Formula  Space group  Functional  Result  experiment
rock-salt HfN  -  DFT (PBEsol)  calculated density 14.12 g/cm3; length of lattice vector a 4.490 Å  density 13.84 g/cm³ (fcc, theoretical density), a = 4.51 Å (cubic, combustion-synthesized powder)
TiTa<sub>2</sub>CN<sub>2</sub>  P-3m1, no. 164  DFT (PBEsol)  calculated density 12.08 g/cm3; avg. NN distance r<sub>NN</sub> 2.160 Å; length of lattice vector a 3.080 Å; unit cell dimension c 7.524 Å; average distance from the Ta site to its 6 nearest neighbors 2.195 Å  -